Simulation summary

## amorphous HfO2 MIM capacitor with Ru(0001) electrodes, mean line of the regular Ru atoms inside the electrode in a stack
PBEsol on r²SCAN geometries results
remark: one small model of the interface; the stack has a lower, rebuilt form
atom-to-atom standard deviation σ of the Ru 3d chemical shift (initial state): 0.02 eV